Ru at the Σ13 (431)[-111] symmetric tilt grain boundary in fcc Cu, one solute atom per 0.98 nm² by RPBE (remark: the same calculation in r2SCAN missed its lab check) → impurity segregation energy from substitutional solution in bulk copper, energetically most favourable site (negative if bound) 0.01 eV